- CoSi (cobalt monosilicide) (P213), free-standing 0.76 nm thick (111) film, 12 atomic layers, inequivalent faces, top face Co-terminated and cut 0.71 Å above the next Si layer, with an ordered N overlayer of 3 atoms/nm² on the top face: DFT-r2SCAN (remark: not checked against measurements; magnetic here, unlike the bulk, perhaps spuriously) adsorption energy per N atom relative to ½ N2 (negative = bound, no ZPE) -0.54 eV
- NbAs (niobium arsenide) (I41md), free-standing 1.13 nm thick (112) film, 10 atomic layers thick, inequivalent surfaces, Nb-terminated top covered by an ordered nitrogen overlayer at 3.2 atoms nm⁻²: PBEsol on rescaled r2SCAN geometries (remark: not checked against measurements) adsorption energy per N atom relative to ½ N2 (negative = bound, no ZPE) -1.29 eV